First-principles data

According to PBEsol ΔSCF on HSE06 geometries, an O atom (bonded to 1 Ga at 1.90 Å, 1 Zn at 1.99 Å and 1 Hf at 2.03 Å; 3.1 Å from the defect's centre; 0.2 Å into the amorphous InGa3Zn2O8 from the interface) at a Ga vacancy with added 3 H (charge 0; 2.5 Å into the amorphous InGa3Zn2O8 from the interface) in a stack of non-crystalline HfO2 layer over a non-crystalline InGa3Zn2O8 underlayer (remark: atoms' shifts narrowly missed their lab check; one small model of the interface) has an E_B(O 1s, with defect) − E_B(O 1s, same atom without defect) of 0.07 eV, an O 1s chemical shift due to initial-state effects, relative to the same atom in the defect-free system of 0.02 eV and a final-state (screening) contribution to the O 1s binding energy shift relative to the same atom in the defect-free structure of 0.05 eV.

At the HSE06 ΔSCF level, an O atom (bonded to 1 O at 1.45 Å, 1 Al at 1.98 Å and 1 Zr at 2.07 Å; bonded to the added Al; 1.6 Å into the orthorhombic Hf0.5Zr0.5O2 from the interface) at an O vacancy with 2 Al in place of Hf and Zr beside it (charge +2; 1.2 Å into the orthorhombic Hf0.5Zr0.5O2 from the interface) in a stack of orthorhombic Hf0.5Zr0.5O2(100) on amorphous SiO2 (remark: atoms' shifts narrowly missed their lab check; one small model of the interface; the alloy is an ordered stand-in) shows an O 1s XPS shift relative to the mean line of pristine orthorhombic Hf0.5Zr0.5O2 of 3.04 eV.

At the r2SCAN ΔSCF on HSE06 geometries level, an O atom (bonded to 2 Si at 1.63 to 1.64 Å with an angle of 149°; 1.6 Å from the defect's centre; 0.7 Å into the Si from the interface) at a Si dangling bond (backed by two Si and one O) (charge 0; spin moment 1 μB; 1.3 Å into the Si from the interface) in a stack of SiO2 layer on the (001) surface of silicon (remark: atoms' shifts narrowly missed their lab check; one small model of the interface; the mean of any spin-split line) shows an E_B(O 1s, with defect) − E_B(O 1s, same atom without defect) of -0.09 eV.

At the HSE06 ΔSCF on r2SCAN geometries level, an O atom (neighbours Ga at 1.81 Å (which has 4 O), Zn at 2.01 Å (4 O), Zn at 2.06 Å (5 O), In at 2.24 Å (7 O)) in a-In–Ga–Zn–O with cation ratio In:Ga:Zn = 1:2:1 (no defects, quench #5) (remark: not checked against measurements; a learned potential made the glass) shows an O 1s chemical shift in binding energy, referenced to the average of all O sites in the defect-free film of -0.54 eV.

At the HSE06 ΔSCF on r2SCAN geometries level, an O atom (neighbours Ga at 1.88 Å (which has 4 O), Ga at 1.95 Å (5 O), Ga at 1.96 Å (4 O); 3.83 Å from the defect) at an O vacancy holding one H (charge +1; as H on metal; the missing O was bonded to 2 Ga and 1 Zn; nearest metals Ga at 1.7 Å, Ga at 2.2 Å, Zn at 2.7 Å, Ga at 2.9 Å and Ga at 3.5 Å) in amorphous In-Ga-Zn oxide (In:Ga:Zn = 1:4:1) (remark: not checked against measurements; a learned potential made the glass; without the cell's charged background, about 0.2 eV higher per unit of positive charge) shows an O 1s chemical shift in binding energy, referenced to the average of all O sites in the defect-free film of 0.78 eV.

According to HSE06 ΔSCF, an O atom (bonded to 1 Si at 1.63 Å and 2 Al at 1.84 to 2.15 Å; 2.7 Å from the defect's centre; 0.3 Å into the amorphous SiO2 from the interface) at an O vacancy with added 2 H (charge 0; 1.3 Å into the amorphous Al2O3 from the interface) in a stack of non-crystalline Al2O3 layer over a non-crystalline SiO2 underlayer (remark: atoms' shifts narrowly missed their lab check; one small model of the interface; includes this model's interface dipole) has an O 1s BE shift (reference: mean peak position inside the amorphous Al2O3, defect absent) of 0.02 eV.

At the HSE06 ΔSCF level, an added O atom (bonded to 2 Si at 1.64 to 1.67 Å with an angle of 95°; 3.2 Å into the amorphous Si3N4 from the interface) at interstitial O (charge -2; 3.2 Å into the amorphous Si3N4 from the interface) in a stack of SiO2 film on Si3N4 (remark: atoms' shifts narrowly missed their lab check; one small model of the interface; not converged with the cell's size; includes this model's interface dipole) shows an O 1s BE shift (reference: mean peak position inside the amorphous SiO2, defect absent) of -2.38 eV.

According to HSE06 ΔSCF on r2SCAN geometries, an O atom (of a hydroxyl; neighbours Ga at 2.03 Å (which has 6 O), Zn at 2.12 Å (5 O), In at 2.20 Å (6 O); H at 1.008 Å; 1.01 Å from the defect) at interstitial H (charge -1; as a hydroxyl; nearest metals Zn at 2.3 Å, Zn at 2.4 Å, In at 2.6 Å, Ga at 2.6 Å and Ga at 2.7 Å) in a-In–Ga–Zn–O with cation ratio In:Ga:Zn = 2:3:1 (remark: a learned potential made the glass; metals trap two of the electrons, and in HSE06 such forms are almost never as stable as charge +1; includes a lasting rearrangement of the glass; without the cell's charged background, about 0.2 eV higher per unit of positive charge) has an O 1s chemical shift in binding energy, referenced to the average of all O sites in the defect-free film of 0.65 eV.

At the LAK ΔSCF on r2SCAN geometries level, an O atom (of a hydroxyl; neighbours Ga at 1.91 Å (which has 4 O), Ga at 2.05 Å (6 O), Ga at 2.30 Å (6 O); H at 0.976 Å; 0.98 Å from the defect) at interstitial H (charge +1; as a hydroxyl; nearest metals Ga at 2.3 Å, Ga at 2.4 Å, Ga at 2.7 Å, Ga at 2.7 Å and Ga at 3.0 Å) in amorphous Ga2O3 (remark: a learned potential made the glass; without the cell's charged background, about 0.2 eV higher per unit of positive charge) shows an O 1s chemical shift in binding energy, referenced to the average of all O sites in the defect-free film of 1.86 eV.

According to HSE06 ΔSCF on r2SCAN+rVV10 geometries, an O atom (bonded to C; O-C 1.15 Å) of intact adsorbed Cr(CO)6 on hydroxylated (-111) surface of monoclinic HfO2 with 2.3 terminal and 2.3 bridging OH groups per nm² (adsorbed at a surface density of 0.76 × 10¹⁴ per cm²) (remark: not checked against measurements; a bond of the surface opens) has an O 1s core-electron binding energy shift (ΔCEBE) relative to O bound to C in an isolated Cr(CO)6 molecule of -1.84 eV.

According to LAK ΔSCF on r2SCAN geometries, an O atom (neighbours Ga at 1.82 Å (which has 4 O), Ga at 1.89 Å (4 O), In at 2.18 Å (6 O); 3.84 Å from the defect) at an O vacancy holding one H (charge +1; as H on metal; the missing O was bonded to 1 In and 2 Ga; nearest metals Ga at 1.6 Å, In at 2.2 Å, Ga at 2.8 Å, In at 3.4 Å and Ga at 3.6 Å) in amorphous In-Ga mixed oxide with a molar In-to-Ga ratio of 1:1 (remark: not checked against measurements; a learned potential made the glass; includes a lasting rearrangement of the glass; without the cell's charged background, about 0.2 eV higher per unit of positive charge) has an O 1s chemical shift in binding energy, referenced to the average of all O sites in the defect-free film of -0.16 eV.

At the HSE06 ΔSCF level, an O atom (bonded to 3 Zn at 1.94 to 2.08 Å and 1 In at 2.21 Å; 4.9 Å from the defect's centre; 3.3 Å into the amorphous InGaZn4O7 from the interface) at an O vacancy with added N (charge +2; spin moment 1 μB; 0.6 Å into the amorphous HfO2 from the interface) in a stack of non-crystalline HfO2 layer over a non-crystalline InGaZn4O7 underlayer (remark: atoms' shifts narrowly missed their lab check; one small model of the interface; the mean of any spin-split line; includes a wider rearrangement of the stack) shows an E_B(O 1s, with defect) − E_B(O 1s, same atom without defect) of 0.59 eV.